Computed values

At the r²SCAN+rVV10 with HSE06 band edges level, C2/m Y2Si2O7(010) on Fdd2 Au2O3(110) shows an Ev(Y2Si2O7) - Ev(Au2O3) of -1.06 eV and an Ec(Y2Si2O7) - Ec(Au2O3) of 3.06 eV. At the r²SCAN+rVV10 with HSE06 band edges level, the ZnSnSb2 (110) (I-42d)/BaTiO3 (210) (P4mm) heterojunction shows an Ev(ZnSnSb2) - Ev(BaTiO3) of 3.17 eV and an Ec(ZnSnSb2) - Ec(BaTiO3) of 0.252 eV.